First-principles data

- LaRuSiF (space group P4/nmm): r2SCAN meta-GGA calculated band gap 0.00 eV